First-principles data

Calculations on tetragonal SnSi2CGe2 (space group I-4m2) with MS-B86bl (remark: doubtful) yield a density of states within about 0.2 eV of the Fermi level of 0.298 states/eV per atom.

With DFT (PBEsol), we obtain for tetragonal Ni4NbV3 (space group I4/mmm) a density of states within about 0.2 eV of the Fermi level of 0.955 states/eV per atom, a shear modulus (Hill average) of 81.04 GPa, a Young's modulus (Hill average) of 216.6 GPa, an elastic constant C11 of 373.8 GPa, an elastic constant C12 of 114.1 GPa and an elastic constant C13 of 163.3 GPa.

With r2SCAN meta-GGA, we obtain for tetragonal BaScIn2 (space group P4/mmm) (on the lattice of BaYIn2) a density of states within about 0.2 eV of the Fermi level of 0.760 states/eV per atom and a mean Fermi velocity of 4.271 10⁵ m/s.

Calculations on tetragonal Sr2Fe2OSe2F2 (space group I4/mmm) (at 4 GPa) with DFT-LDA yield a density of states within about 0.2 eV of the Fermi level of 0.542 states/eV per atom, a spin polarisation near the Fermi level of -46.46 % and a largest spin moment on one atom of 3.390 μB.

Calculations on trigonal Ga3AlN3As (space group P3m1) (+3.6% shear strain between [1-100] and [11-20]) with HISS+SOC yield a density of states within about 0.2 eV of the Fermi level of 0.043 states/eV per atom and a shear stress of 3.318 GPa.

Calculations on tetragonal TaZnGaMg (space group I-4m2) (on the lattice of TaZnGaAl) with HSE06 hybrid DFT yield a density of states within about 0.2 eV of the Fermi level of 0.519 states/eV per atom and a mean Fermi velocity of 4.842 10⁵ m/s.

With DFT (PBEsol), we obtain for tetragonal RhCu2Al4 (space group I4/mmm) a density of states within about 0.2 eV of the Fermi level of 0.314 states/eV per atom, a shear modulus (Hill average) of 64.31 GPa, a Young's modulus (Hill average) of 166.8 GPa, an elastic constant C11 of 196.0 GPa, an elastic constant C12 of 104.5 GPa and an elastic constant C13 of 116.0 GPa.

With r2SCAN+D3(BJ), we obtain for Nb3S2 (space group I4/mmm) a density of states within about 0.2 eV of the Fermi level of 0.450 states/eV per atom.

Calculations on rhombohedral Hf3TaN3 (space group R3m) with r2SCAN+D3(BJ)-ATM yield a density of states within about 0.2 eV of the Fermi level of 0.387 states/eV per atom.

With rVV10, we obtain for ZrSnSe2Te2 (space group P2/m) a density of states within about 0.2 eV of the Fermi level of 0.441 states/eV per atom, a shear modulus (Hill average) of 11.08 GPa, a Young's modulus (Hill average) of 29.85 GPa and a Poisson's ratio (Hill average) of 0.346.

Calculations on hexagonal Nb4Cu3 (space group P6/mmm) with LDA+SOC yield a density of states within about 0.2 eV of the Fermi level of 0.934 states/eV per atom.

Calculations on hexagonal Pd3Cu (space group P63/mmc) with DFT-LDA yield a density of states within about 0.2 eV of the Fermi level of 1.032 states/eV per atom.